Computed values

Q: What does transition-state theory on r²SCAN+rVV10 give for one W adatom on the Ru(0001) surface biaxially compressed by 3% (remark: not checked against measurements)?
A: The hop frequency per pathway in the easiest direction at 25 °C is 47 s⁻¹, the hop frequency per pathway in the easiest direction at 100 °C is 6700 s⁻¹, the hop frequency per pathway in the easiest direction at 250 °C is 1.9e+06 s⁻¹ and the hop frequency per pathway in the easiest direction at 400 °C is 4.4e+07 s⁻¹.